Formula	Space group	Case	Functional	Remark	Result
OsNb8	I4/mmm, no. 139	-	PET-OMat-S (machine-learned potential)	-	mean atomic volume 17.8 Å^3/atom
Si	C2/m, no. 12	biaxially strained by +1.2% in the (010) plane	PET-MAD-S 1.6 (machine-learned potential)	-	lowest optical phonon frequency at Γ (imaginary shown as negative) 124.9 cm^-1
ZrTa2W8	C2/m	-	GGA-PBEsol	without LO-TO splitting	maximum zone-center phonon frequency (no LO-TO splitting) 253 cm^-1
AlZnCo2Ru2Ti2	P-4m2, no. 115	-	SevenNet-0 (machine-learned potential)	-	VRH shear modulus G 55.04 GPa; Young's modulus (Voigt–Reuss–Hill average) 151.3 GPa; elastic stiffness constant C11 283.7 GPa; elastic stiffness constant C12 148.1 GPa; elastic stiffness constant C13 174.9 GPa; elastic stiffness constant C33 252.0 GPa